Substitutional Fe (Fe_{Si}) in diamond cubic silicon (charge -1, spin 5/2, about Td symmetry, nucleus: Si with 4 Si at 2.35 to 2.36 Å, 5.94 Å from the atom with the most spin, mean of 12 alike) was studied in PBEsol on HSE06 geometries (remark: not a gapped ground state in this method; the isotropic part lacks core polarization), where its ²⁹Si Fermi contact term equals -4.12 MHz and its axial component b of the ²⁹Si hyperfine tensor (A∥ = a + 2b) equals -0.62 MHz.
Within r2SCAN on HSE06 geometries, a C self-interstitial complexed with a C self-interstitial (C_{i}–C_{i}) in 4H-silicon carbide (4H polytype, charge +1, spin 1/2, about Cs symmetry, nucleus: Si with 4 C at 1.81 to 1.86 Å, 2.68 Å from the atom with the most spin) (remark: the isotropic part lacks core polarization) is found to have a ²⁹Si Fermi contact term of -51.8 MHz and an axial component b of the ²⁹Si hyperfine tensor (A∥ = a + 2b) of -18.5 MHz.
Y replacing Si (Y_{Si}) in β-silicon nitride (space group P63/m, No. 176) (charge -2, spin 1/2, about Cs symmetry, nucleus: Si with 4 N at 1.70 to 1.74 Å, 5.29 Å from the atom with the most spin, mean of 2 alike) was studied in PBEsol on HSE06 geometries (remark: this charge is never the stable one; the isotropic part lacks core polarization), where its ²⁹Si Fermi contact term equals -7.78 MHz and its axial component b of the ²⁹Si hyperfine tensor (A∥ = a + 2b) equals -0.80 MHz.
Ge replacing Si complexed with an O self-interstitial (Ge_{Si}–O_{i}) in alpha-quartz silica (space group P3221, No. 154) (charge +2, spin 1, about C1 symmetry, nucleus: Si with 4 O at 1.55 to 1.93 Å, 2.77 Å from the atom with the most spin) was studied in DD-PBE0 on HSE06 geometries (remark: the isotropic part lacks core polarization), where its ²⁹Si Fermi contact term equals -7.00 MHz and its axial component b of the ²⁹Si hyperfine tensor (A∥ = a + 2b) equals -2.56 MHz.